First-principles data

We ran r²SCAN+SOC on Zr2N in #141 (under biaxial strain of +4.5% in the (001) plane) and found that its average volume per atom is 17.3 Å3/atom.

When AgCd2AlTe4 in #121 (under biaxial strain of -1.5% in the (001) plane) is calculated with r²SCAN, the average volume per atom is 32.6 Å3/atom.